DFT results

When ordered Ga0.75Al0.25As0.5Sb0.5 [Pmm2] ((100)-plane biaxial strain: +1.6%, cell clamped out of plane) is calculated with r2SCAN meta-GGA, the E(ε) − E(0) is 6.081 meV/atom and the average in-plane normal stress (+ tensile, − compressive) is 2.276 GPa.
When ordered Cd0.5Hg0.5Se0.25S0.5Te0.25 [Pm] (uniaxial [010] strain of +2%, laterally clamped) is calculated with r2SCAN meta-GGA, the E(ε) − E(0) is 2.576 meV/atom and the longitudinal stress in uniaxial tension (+) or compression (−) is 1.417 GPa.
We ran SevenNet-l3i5 (machine-learned potential) on L12 Pt3Ag (biaxially strained by +1.6% in the (001) plane) and found that its E(ε) − E(0) is 3.356 meV/atom and its average in-plane normal stress (+ tensile, − compressive) is 1.969 GPa.
We ran r2SCAN meta-GGA on chalcostibite copper antimony disulfide ([100] axis strained uniaxially by +1.2%) and found that its E(ε) − E(0) is 0.937 meV/atom and its longitudinal stress in uniaxial tension (+) or compression (−) is 1.183 GPa.
We ran DFT (PBEsol) on ordered Mg0.5Zn0.5S0.5Se0.5 [R3m] (biaxially strained by +1.5% in the (10-10) plane) and found that its E(ε) − E(0) is 3.033 meV/atom and its average in-plane normal stress (+ tensile, − compressive) is 1.430 GPa.
We ran optB88-vdW on litharge (lead(II) oxide) (biaxially strained by -1.5% in the (110) plane) and found that its E(ε) − E(0) is 3.063 meV/atom and its average in-plane normal stress (+ tensile, − compressive) is -1.370 GPa.
When theta-alumina (uniaxial [100] strain of +2.4%, laterally clamped) is calculated with rigid-ion Morse (force field), the E(ε) − E(0) is 4.429 meV/atom and the longitudinal stress in uniaxial tension (+) or compression (−) is 6.536 GPa.
We ran Stillinger-Weber (force field) on HgZn3S3Te [R3m] (+1.6% uniaxial strain along [1-100], other dimensions held) and found that its E(ε) − E(0) is 2.587 meV/atom and its longitudinal stress in uniaxial tension (+) or compression (−) is 2.231 GPa.
We ran DFT (PBEsol) on ordered Cd0.5Zn0.5Se [P-4m2] (biaxially strained by +1% in the (001) plane) and found that its E(ε) − E(0) is 0.746 meV/atom and its average in-plane normal stress (+ tensile, − compressive) is 0.561 GPa.
When In3GaSe4 [R3m] (+3% biaxial strain in the (0001) plane) is calculated with r2SCAN+D3(BJ)-ATM, the E(ε) − E(0) is 13.43 meV/atom and the average in-plane normal stress (+ tensile, − compressive) is 2.407 GPa.
When wurtsalt ZnZrN2 [P3m1] (biaxially strained by -1.5% in the (0001) plane) is calculated with PET-MAD-S 1.6 (machine-learned potential), the E(ε) − E(0) is 8.101 meV/atom and the average in-plane normal stress (+ tensile, − compressive) is -7.223 GPa.
We ran MACE-MPA-0 (machine-learned potential) on In2Ti2O7 [C2/m] (-2% biaxial strain in the (001) plane) and found that its E(ε) − E(0) is 7.215 meV/atom and its average in-plane normal stress (+ tensile, − compressive) is -4.140 GPa.